Within r2SCAN+U+rVV10, TlAgMnBr6 in P312 is found to have a dNN(Mn–Br) of 2.69 Å, a dNN(Ag–Br) of 2.77 Å and a dNN(Tl–Br) of 2.82 Å.

Cs2KAu3As2 in R-3m was studied in r2SCAN+rVV10, where its formation enthalpy equals -0.5 eV/atom.